GaN(0001) with an overlayer of Al2O3, O atom (bonded to 3 Al at 1.73 to 1.84 Å; 1.4 Å from the defect's centre; 3.6 Å into the amorphous Al2O3 from the interface at the Ga face (0001) of GaN) at an O vacancy (charge +2; 2.7 Å into the amorphous Al2O3 from the interface at the Ga face (0001) of GaN) in a stack by HSE06 ΔSCF (remark: atoms' shifts narrowly missed their lab check; one small model of the interface; the glass has partly ordered; includes a wider rearrangement of the stack; atoms move off their sites) -> O 1s BE shift (reference: mean peak position inside the amorphous Al2O3, defect absent) 0.81 eV
InGaZnO4 (amorphous, low density, 5.53 g/cm³), 12 O atoms (those within 4 Å of the defect) at an O vacancy holding one H (charge +1; as H on metal; the missing O was bonded to 3 In and 1 Ga; nearest metals Ga at 1.9 Å, In at 2.3 Å, In at 2.4 Å, In at 2.5 Å and In at 3.0 Å) by r²SCAN (remark: not checked against measurements; a learned potential made the glass; without the cell's charged background, about 0.2 eV higher per unit of positive charge) -> mean O 1s ΔBE (initial state, same atoms, defective minus defect-free) 0.21 eV
amorphous mixed oxide of indium, gallium and zinc in the atomic proportions 4:1:1, In atom (bonded to 6 O; 2.95 Å from the defect) at interstitial H (charge +1; as a hydroxyl; nearest metals Ga at 2.4 Å, In at 2.6 Å, In at 2.6 Å, In at 2.9 Å and Ga at 3.2 Å) by r²SCAN (remark: not checked against measurements; a learned potential made the glass; without the cell's charged background, about 0.2 eV higher per unit of positive charge; with the core hole its sign may differ) -> In 1s XPS binding energy shift (initial-state approximation) referenced to the mean of all In sites in the defect-free film 0.03 eV, In 1s binding energy shift in the initial-state approximation, relative to the same atom without the defect 0.25 eV
gaseous SnBr4, name: tin tetrabromide by ωB97X-D3(BJ) -> Hirshfeld charge q(Sn) 0.44 e, charge on each bromine atom by Hirshfeld partitioning -0.11 e
α-cristobalite SiO2(101) with 4.9 single silanols per nm², band of the rock of CH3 bonded to In (mixed with the motion of the slab's own bonds; 4 modes per cell) at the reacting site after the step O-H* + InMe3 → O-InMe2* + CH4, 1.6 nm² cell by r2SCAN+rVV10 (remark: such values missed their lab check in r2SCAN+rVV10; the product may have lower forms; less sure, as it couples to atoms that were held) -> ω_harm (lowest mode of the band) 670 cm-1, harmonic vibrational frequency of the band's highest mode 746 cm-1, harmonic wavenumber ν̃ probed by a surface-normal electric field 731 cm-1, infrared absorption wavenumber (harmonic approx., in-plane field) 704 cm-1
RhCl(PF3)2(a) → Rh(PF3)2(a) + Cl(a) on the Rh(111) surface with a preadsorbed chlorine density of 6.4 atoms/nm², supercell area of 1.57 nm² by harmonic transition-state theory on optB88-vdW//rev-vdW-DF2 (remark: the same calculation in rev-vdW-DF2 missed its lab check on clean surfaces' barriers; any barrier to entering the layer is left out; may be too fast, as any rise to the separated fragments isn't counted) -> log₁₀ of the reaction probability per gas-surface collision at 300 °C, without blocking by the layer 0.0
β-Si3N4(0001) surface with 6.0 NH2/nm² and 6.0 NH/nm², reaction N-H* + Si2Cl6 → N-SiCl3* + SiHCl3 (first ligand exchange; SiCl3 = trichlorosilyl), 1.50 nm² supercell by rev-vdW-DF2//r2SCAN+rVV10 (remark: not checked against measurements; other bonds change too) -> energy of adsorption before reaction, with negative values for bound states -0.72 eV
rhombohedral YOF (R-3m), Ga on Y's site by DD-RSH-CAM (remark: this charge state isn't settled) -> dNN(Ga–O) at q = +3 1.83 Å, Ga displacement from the ideal lattice site, charge state +3 0.74 Å, dNN(Ga–O) at q = +2 1.85 Å, Ga displacement from the ideal lattice site, charge state +2 0.55 Å, dNN(Ga–O) at q = 0 1.86 Å, Ga displacement from the ideal lattice site, charge state 0 0.63 Å
glassy Si4O5N2, reaction Si-N + H2O → Si-OH + H-N of one molecule with one Si-N bond, at one 1.84 Å bond picked for a low transition state and for a low product, with the attacked Si bonded to 3 O and 1 N, and the leaving N to 3 Si at angles of 110° and 142° to the bond by r2SCAN on r2SCAN+rVV10 geometries (remark: not checked against measurements; a learned potential made the glass) -> ΔE(free molecule + empty glass → pre-reaction complex) -0.02 eV
MoO(OH)Cl2* dissociation into MoOCl2* and OH* on Mo(111) by optB88-vdW//rev-vdW-DF2 (remark: the same calculation in rev-vdW-DF2 missed its lab check) -> barrier height from the adsorbed reactant to the transition state 0.41 eV
the gas-phase ligand exchange GeCl4 + SiH2I2 → GeCl3I + SiH2ClI by ωB97M-V//ωB97X-D3(BJ) (remark: not checked against measurements) -> activation enthalpy at 298 K relative to the separated reactants on the singlet surface 147.2 kJ mol⁻¹
[Co(OH)4]2- (solvent: water), tetrahedral, quartet by B3LYP-D4/C-PCM with no outer waters -> Co–O(hydroxo) bond length 1.998 Å
TiN (100), bare, reaction RuCp2 → C10H9Ru* + H* (by C-H scission, on the surface's metal atoms; RuCp2 = bis(cyclopentadienyl)ruthenium) at a full inhibitor layer of bis(dimethylamino)dimethylsilane (bound by SiMe2(NMe2)2 → SiC4H12N* + C2H6N*; 1.1 per nm²), 10 Pa gas pressure, 1.78 nm² cell by transition-state theory on optB88-vdW//r2SCAN+rVV10 (remark: not checked against measurements; assumes that the H is carried off; its electronic state is in doubt; with estimated vibrations) -> log₁₀ of the net reaction rate per surface site (s⁻¹) at 150 °C, side reactions ignored -12.5, log₁₀ of the net reaction rate per surface site (s⁻¹) at 250 °C, side reactions ignored -10.1, log₁₀ of the net reaction rate per surface site (s⁻¹) at 350 °C, side reactions ignored -8.4
amorphous mixed oxide of indium, gallium and zinc in the atomic proportions 1:3:6, Zn atom (bonded to 3 O; to 4 O without the defect; 2.36 Å from the defect) at interstitial H (charge -1; as a hydroxyl; nearest metals Ga at 2.3 Å, Zn at 2.4 Å, Zn at 2.5 Å, Zn at 2.6 Å and Zn at 2.6 Å) by HSE06 on r2SCAN geometries (remark: such values missed their lab check; a learned potential made the glass; metals trap two of the electrons, and in HSE06 such forms are almost never as stable as charge +1; includes a lasting rearrangement of the glass) -> nuclear quadrupole coupling constant C_Q of ⁶⁷Zn 10.2 MHz
gas-phase dissociation Ir(PMe3) → Ir + PMe3 by r2SCAN-D4//ωB97X-D3(BJ) (remark: not checked against measurements; includes a large, rough spin-orbit shift) -> ΔE_diss(0 K) 2.95 eV
loss of a C atom from CH3C* to the Si-terminated Mo3Si(110) surface, leaving CH3* + C* by RPBE//rev-vdW-DF2 -> barrier height from the adsorbed reactant to the transition state 1.93 eV
interstitial hydrogen in amorphous gallium zinc oxide (Ga:Zn = 1:5), avg. over sites by HSE (remark: a learned potential made the glass; not checked against measurements; the RPA puts such levels lower in energy; some of its traps are shallow in r2SCAN, and may ionise in a larger cell) -> E_CBM - E(+1/-1) -0.45 eV, energy separation EC − ET for the +1/-1 transition, each charge state having made any downhill hop -0.45 eV
hexagonal Ru (P6_3/mmc), Nb solute atom at an Ru lattice site, coherent TB on (10-11), by RPBE on r2SCAN geometries (remark: not checked against measurements; the reference site may not be converged) -> E_seg at the tighter in-plane site of the fault, negative for binding 0.195 eV, minimum segregation energy among sites near the fault, negative if attractive -0.361 eV
clean (110) facet of W, reaction Hf(MeCp)2Me(OMe) → Hf(MeCp)2(OMe)* + Me* (Hf(MeCp)2Me(OMe) = methoxo(methyl)bis(methylcyclopentadienyl)hafnium) at a full inhibitor layer of trimethoxy(propyl)silane (bound by Si(nPr)(OMe)3 → SiC5H13O2* + CH2O* + ½ H2; 2.0 per nm²), 10 Pa gas pressure, 1.48 nm² cell by transition-state theory on r2SCAN+rVV10 (remark: not checked against measurements; an unconfirmed saddle; the inhibitors move aside, over an unknown barrier; with estimated vibrations) -> log10 of the pre-exponential factor for the reaction from the adsorbed state in s⁻¹ at 250 °C 9.7, decadic logarithm of the rate coefficient in s⁻¹ for reaction out of the adsorbed state at 250 °C -8.5
N vacancy near the pseudomorphic Al0.25Ga0.75N/GaN(0001) interface, 4.1 Å into the Al0.25Ga0.75N from interface 2, the N face, (000-1), of GaN against Al0.25Ga0.75N, at a site bonded to 1 Al + 3 Ga by r²SCAN (remark: one site in one model; shallow levels aren't counted) -> thermodynamically stable charge state for all Fermi levels in the GaN gap 1 e
amorphous mixed oxide of indium, gallium and zinc in the atomic proportions 5:1:3, In atom (neighbours O at 2.14, 2.20, 2.21, 2.29 and 2.34 Å; H at 1.81 Å; nearest metal Zn at 2.96 Å; 1.81 Å from the defect) at interstitial H (charge -1; as H on metal; nearest metals In at 1.8 Å, In at 2.3 Å, In at 2.4 Å, Zn at 2.7 Å and In at 3.4 Å) by r²SCAN (remark: such values missed their lab check, which had only other elements; a learned potential made the glass; usually not the lowest form at this charge; includes a lasting rearrangement of the glass; the sign means little, as η is near 1) -> ¹¹⁵In quadrupolar coupling constant C_Q 205 MHz, asymmetry parameter η of the electric field gradient tensor 0.92
B3-type AlN with Yb at 33.3% cation-site occupancy, fully relaxed Al32Yb16N48 supercell, one special quasi-random structure by LDA (remark: not checked against measurements) -> unit-cell parameter a 4.583 Å
the gas-phase ligand exchange RhCl(PF3)2 + Zn(C2H5)2 → Rh(C2H5)(PF3)2 + Zn(C2H5)Cl by transition-state theory with Eckart tunneling on ωB97M-V//ωB97X-D3(BJ) (remark: not checked against measurements; overstated, as the saddle lies below the reactants) -> common logarithm of the limiting high-pressure reaction probability per collision at 100 °C 0.0, common logarithm of the limiting high-pressure reaction probability per collision at 200 °C -0.2, common logarithm of the limiting high-pressure reaction probability per collision at 300 °C -1.2, common logarithm of the limiting high-pressure reaction probability per collision at 400 °C -2.1
amorphous HfO2 with 6.7 OH per nm², intact adsorbed CF3COOH, coverage 0.84 per nm² by r2SCAN on r2SCAN+rVV10 geometries (remark: one small patch, and a learned potential made the glass; at best metastable, as a reacted form is lower; a bond of the surface opens) -> ΔE_vac (adsorbate-covered minus adsorbate-free surface) 0.42 eV
non-crystalline Al2O3 with 7.2 surface OH groups per square nanometer, reaction C4H4N* + H2 → pyrrole + H* at a full inhibitor layer of pyrrole (bound by pyrrole + OH* → C4H4N* + H2O; 2.7 per nm²), 10 Pa gas pressure, 1.11 nm² cell by transition-state theory on ωB97M-V//r2SCAN+rVV10 (remark: r2SCAN+rVV10 missed its lab check on layers' densities and losses; one patch of a glass that a learned potential made; the slab has a lower form) -> Arrhenius activation energy of the gaseous product's desorption step, 250 °C 0.66 eV, lg(k_des/s⁻¹) for gaseous product desorption, T = 250 °C 9.8
orthorhombic LaSn (Cmcm), r2SCAN-relaxed structure, c < a < b by LAK -> vF (Fermi-surface average) 4.28 ×10⁵ m/s
4H-SiC (P63mc) with In on 6.25% of the Si sites (3.0×10²¹ cm⁻³), periodic array of neutral dopants, site beside 4 C (hexagonal), at the undoped r2SCAN lattice, site symmetry 3m, no spin-orbit coupling by r²SCAN (remark: not checked against measurements; another form is close in energy, and other methods may prefer it; its carriers are neither clearly free nor bound) -> doping-induced shift ΔE of the lowest sublevel of the split CB edge for minority-spin electrons -0.044 eV, weight of the conduction band minimum (CBM) state in its lowest split level, minority spin 22 %, change in energy with doping of the next-to-lowest level split from the bottom of the conduction band, for minority spin 0.128 eV, spectral weight of the 2nd-lowest sublevel of the split CB edge for minority spin 31 %, shift on doping of the third-lowest level into which the conduction band edge splits (minority spin) 0.427 eV, spectral weight of the third-lowest level into which the conduction band edge splits (minority spin) 29 %
ferroelectric orthorhombic phase of ZrO2 with 12.5% Ce on cation sites, the dopants filling neighbouring cation layers perpendicular to [010] one after another, stress-free Zr28Ce4O64 cell, monodomain, 1 = long axis, 3 = polarization direction with fluorite as the nonpolar reference by LDA (remark: not checked against measurements) -> piezoelectric coefficient d33 -4.4 pm/V, piezoelectric coefficient d31 1.4 pm/V, piezoelectric coefficient d32 -2.2 pm/V, piezoelectric coefficient d15 -0.6 pm/V, piezoelectric coefficient d24 10.4 pm/V, clamped-film piezoelectric coefficient d33,f along c -4.74 pm/V
product complex of the gas-phase silylation Ta((CH3)3CN)(N(CH3)2)3 + Si2H6 → Ta((CH3)3CN)(N(CH3)2)2(SiH3) + SiH3N(CH3)2, total electron spin 0 by ωB97X-D3(BJ) -> S − ΣS(free reactants) at 298 K, 1 bar -189.2 J/(mol K), Hirshfeld charge of the first reactant fragment 0.11 e
first reaction intermediate formed when the OH⁻ ion cleaves the Si-Ge bond of Si(GeH3)F2-GeH3 (a model cluster for SiGe) in aqueous solution, 3 further explicit waters, etchant at 1 mol/L, associative path; at this point: adduct by B3LYP-D4/C-PCM -> r(Si–Ge_leaving) 2.405 Å, internuclear separation R(Si–O) of the new bond 1.700 Å, angle between the newly bound group and the leaving group at the reaction center 119 deg
AlN, He hopping between interstitial positions, path: the lowest for long-range travel along one line, charge 0 by GGA-PBEsol (remark: not checked against measurements) -> lowest eigenvalue of the saddle-point elastic dipole tensor relative to the orientation-averaged ground state (positive for lattice expansion) -2.5 eV, ΔP2 (ΔP1 ≤ ΔP2 ≤ ΔP3), principal values of the saddle-point elastic dipole minus the orientation-averaged ground-state dipole, positive = expansive 5.5 eV, maximum eigenvalue of the elastic dipole difference P_saddle − ⟨Pgs⟩, with ⟨ ⟩ the average over orientations (positive = expansive) 5.5 eV
porous organosilicate glass (SiCOH) with a CH3:Si ratio of 2:3 (Si27C18O45H54 model), one CO molecule by r2SCAN+rVV10 (remark: not checked against measurements; the glass is a bond-switching model) -> solution energy at the most stable site (relative to the free gas, negative if bound, median of 5 cells) -0.23 eV, ΔE_sol with ZPE (most stable site, relative to the free gas, < 0 if bound, median of 5 cells) -0.21 eV